1. BiNb₂O₇ [P2]: r2SCAN+rVV10 calculated bandgap 0.1 eV
2. δ-RbPbI₃: r2SCAN+rVV10 bulk modulus B 15 GPa
3. Mo₄B [Pmmn]: DFT (r2SCAN) heat of formation -0.2 eV per atom
4. La₂Pd₂S₅ [Cmcm]: r2SCAN+rVV10 mass per unit volume 5.41 g/cm3, energy above the lowest-energy combination of other phases 41 meV atom⁻¹, cohesive energy E_c 5.22 eV per atom
5. trigonal Te [P3₁21]: r2SCAN+rVV10 bulk modulus B 25 GPa [lab value: bulk modulus 23 GPa (measurement temperature between 1 and 300 K)]
6. KMnMoO₄F [Pna2₁]: DFT (r2SCAN) net magnetization 0.0 μ_B/atom
7. Bi₂PoTe₂ [R3̄m]: r2SCAN+rVV10 elastic shear modulus 19 GPa, E 47 GPa
8. CaMgFeTe₃ [Pm]: DFT (r2SCAN) mass per unit volume 4.80 g/cm3, energy above the lowest-energy combination of other phases 126 meV atom⁻¹, cohesive energy E_c 3.46 eV per atom
9. ZrTiCr₂Ge₂ [P4/nmm]: DFT (r2SCAN) mean atomic volume 16 A^3/atom
10. Fe5OsAl2 [Immm]: r2SCAN with spin-orbit coupling in second variation r2SCAN orbital moment on the atom with the largest magnetic moment 0.109 μB
11. Ba5NiO2 [I4/mmm]: DFT (r2SCAN) heat of formation -1.2 eV per atom
12. Ta₂MoC₂ [P4/mmm]: DFT (r2SCAN) net magnetization 0.0 μ_B/atom
13. K₂Mn₂O₃ [P2₁/c]: r2SCAN+U bulk modulus B 68 GPa
14. BaCo₂GeO₆ [Pbcm]: r2SCAN+U calculated minimum direct band gap 2.95 eV
15. Ba₂CoNi₄Ge₄ [C2/m]: DFT (r2SCAN) (remark: the magnetic order is undecided) maximum local magnetic moment 1.69 μB, saturation magnetic polarisation J_s 0.09 T, absolute spin polarisation at the Fermi level 9 %, E(lowest non-FM order) − E(FM) -2 meV per magnetic atom
16. monazite-type CaSeO₄ [P2₁/c]: DFT (r2SCAN) elastic shear modulus 33 GPa, E 87 GPa